Calculated properties

Formula, Space group, System, Functional, Result
CrSn4C5, P3m1, -, DFT (LDA), density of states within about 0.2 eV of the Fermi level 0.162 states/eV per atom; spin polarisation near the Fermi level 98.87 %; largest spin moment on one atom 1.757 μB
PdO₂F, No. 20, (010) plane strained biaxially by -1.5%, DFT (LDA), density of states within about 0.2 eV of the Fermi level 0.475 states/eV per atom
φ-AgIn₂, No. 140, -, r2SCAN+SOC, density of states within about 0.2 eV of the Fermi level 0.379 states/eV per atom
TaSi, Cmmm, -, optB88-vdW, density of states within about 0.2 eV of the Fermi level 0.432 states/eV per atom; mean Fermi velocity 8.004 10⁵ m/s